## Mo₄W₄Ta, (100)-oriented film, film thickness ~10 Å, plane indexed on the ordered lattice, Nb replacing the outermost Mo atoms
r²SCAN results
average DOS within approximately ±0.2 eV of the Fermi level: 0.663 states/eV per atom

## BaRh2In (R-3m), (11-20) surface, 4.6 Å film
GGA-PBEsol results
average DOS within approximately ±0.2 eV of the Fermi level: 1.026 states/eV per atom

## Zr3C (R-3m)
HSE results
average DOS within approximately ±0.2 eV of the Fermi level: 0.634 states/eV per atom
average electron speed at the Fermi level: 3.485 10⁵ m/s

## TiSc₄Sb₅, (001)-oriented film, ~14 Å thick ({100} of the parent cubic lattice), outermost Sc replaced by La
WC results
average DOS within approximately ±0.2 eV of the Fermi level: 0.450 states/eV per atom

## Rh₃V₂Mg(110) surface (#123), film thickness 8.0 Å
r²SCAN results
remark: doubtful
average DOS within approximately ±0.2 eV of the Fermi level: 0.886 states/eV per atom

## hexagonal close-packed Ni(101̄1) surface, film thickness 9.4 Å
GGA-PBEsol results
average DOS within approximately ±0.2 eV of the Fermi level: 1.992 states/eV per atom
DOS spin polarization near EF: -83.32 %
largest local magnetic moment (spin contribution): 0.703 μB

## ZrAg4 (I4/m), (110) surface, 4.6 Å film
HSE results
average DOS within approximately ±0.2 eV of the Fermi level: 0.521 states/eV per atom

## FeRh5Ga4 (P4/mmm)
GGA-PBEsol results
average DOS within approximately ±0.2 eV of the Fermi level: 0.471 states/eV per atom
DOS spin polarization near EF: -47.07 %
Hill shear modulus: 78.13 GPa
Young's modulus (Voigt–Reuss–Hill average): 209.0 GPa
elastic stiffness constant C11: 289.2 GPa
elastic stiffness constant C12: 174.1 GPa

## Ga₃V₅(100) surface (#119), film thickness 9.1 Å
r²SCAN results
average DOS within approximately ±0.2 eV of the Fermi level: 0.793 states/eV per atom

## Ti6GeSi2 (P-62m), (10-10) surface, 17.8 Å film
SG4 results
average DOS within approximately ±0.2 eV of the Fermi level: 0.893 states/eV per atom

## AuCu3-type Tl₃Y(111) surface, film thickness 5.4 Å
sX-LDA results
remark: doubtful
average DOS within approximately ±0.2 eV of the Fermi level: 0.628 states/eV per atom

## Ga₃ZnLa (#11)
HSE results
average DOS within approximately ±0.2 eV of the Fermi level: 0.265 states/eV per atom

## Pt₃La₃Ge(010) surface (#2), film thickness 10.9 Å
r²SCAN results
average DOS within approximately ±0.2 eV of the Fermi level: 0.745 states/eV per atom

## Zn₂PtTi₅(100) surface (#139), film thickness 9.5 Å
HISS results
average DOS within approximately ±0.2 eV of the Fermi level: 0.810 states/eV per atom

## La6CO5 (C2/m), (010) surface, 16.4 Å film
GGA-PBEsol results
average DOS within approximately ±0.2 eV of the Fermi level: 0.483 states/eV per atom

## NiRuW₂, (100)-oriented film, approximately 8 Å in thickness, {110}-oriented in the parent tetragonal frame, iridium in place of the outermost nickel
r²SCAN results
average DOS within approximately ±0.2 eV of the Fermi level: 0.959 states/eV per atom

## Pt₂TiTa₂Se₁₀ (#8), 2D sheet, N = 2 layers
v2-sregTM results
average DOS within approximately ±0.2 eV of the Fermi level: 0.296 states/eV per atom

## Ga₆Ni₅(001) surface (#71), film thickness 17.8 Å
GAM results
average DOS within approximately ±0.2 eV of the Fermi level: 0.437 states/eV per atom

## CuPd₂Ta (#123)
LDA results
average DOS within approximately ±0.2 eV of the Fermi level: 0.581 states/eV per atom
average electron speed at the Fermi level: 4.655 10⁵ m/s

## Sn₂Ag₄La₃Ge₂(110) surface (#12), film thickness 12.9 Å
GGA-PBEsol results
average DOS within approximately ±0.2 eV of the Fermi level: 0.610 states/eV per atom

## Ru₃Cr (#44)
r2SCAN+rVV10 results
average DOS within approximately ±0.2 eV of the Fermi level: 0.967 states/eV per atom
average electron speed at the Fermi level: 4.158 10⁵ m/s

## W3GeSi5, (110) film, about 9 Å thick, with Sn for the outermost Ge
GGA-PBEsol results
average DOS within approximately ±0.2 eV of the Fermi level: 0.518 states/eV per atom

## Hf2AlC MAX phase (P63/mmc), (10-10) surface, 5.6 Å film
HSE results
average DOS within approximately ±0.2 eV of the Fermi level: 0.598 states/eV per atom

## Pt₄YGe, (001)-oriented film, film thickness ~14 Å, plane indexed on the ordered lattice, Sc replacing the outermost Y atoms
GGA-PBEsol results
average DOS within approximately ±0.2 eV of the Fermi level: 0.442 states/eV per atom

## V7Co6 (R-3m), (10-11) surface, 4.0 Å film
r²SCAN results
average DOS within approximately ±0.2 eV of the Fermi level: 1.566 states/eV per atom

## Sn₂Al₃RhY₃(101̄0) surface (#189), film thickness 18.6 Å
r²SCAN results
average DOS within approximately ±0.2 eV of the Fermi level: 0.350 states/eV per atom

## Ru₃Nb, (0001)-oriented film, ≈9 Å thick, Ru → Cu substitution at the outermost Ru sites
GGA-PBEsol results
average DOS within approximately ±0.2 eV of the Fermi level: 0.691 states/eV per atom

## PdZn5, (010) film, about 12 Å thick, with Mg for the outermost Zn
r²SCAN results
remark: doubtful
average DOS within approximately ±0.2 eV of the Fermi level: 0.276 states/eV per atom

## AgBiSTe (P4/nmm)
GGA-PBEsol results
average DOS within approximately ±0.2 eV of the Fermi level: 0.127 states/eV per atom

## PdZn8 (I4/mmm), (110) surface, 11.5 Å film
HISS results
average DOS within approximately ±0.2 eV of the Fermi level: 0.213 states/eV per atom

## PdHf₂P₂ (#194)
TASK results
average DOS within approximately ±0.2 eV of the Fermi level: 0.164 states/eV per atom

## In₅ZnMg₄ (#123)
HSE results
remark: doubtful
average DOS within approximately ±0.2 eV of the Fermi level: 0.316 states/eV per atom